Compound	Symmetry	System	Method	Remark	Result
alpha-quartz SiO2	P3221	Al on Si's site next to interstitial Na, in its lowest form at each charge	HSE06 hybrid DFT	the supercell may bias an open shell's anisotropy; not checked against measurements	formation energy shift per percent of tensile biaxial (001) strain, q = +1, at E_F = E_V -122 meV/%; strain derivative of the defect formation energy for uniaxial stress along [100] (tensile strain positive), charge state +1, E_F at the VBM, minimum over defect orientations -87 meV/%; formation energy change per unit tensile strain under [100] uniaxial stress, highest value over orientations, q = +1, E_F at the valence band maximum -4 meV/%
monoclinic HfO2	P21/c	In on Hf's site next to Nb on Hf's site, in its lowest form at each charge	HSE06 hybrid DFT	the supercell may bias an open shell's anisotropy; not checked against measurements	formation energy shift per percent of tensile biaxial (001) strain, q = +1, at E_F = E_V 48 meV/%; ∂E_form/∂ε for [100] uniaxial loading with free lateral relaxation, tensile strain positive, charge +1, Fermi energy at the VBM 25 meV/%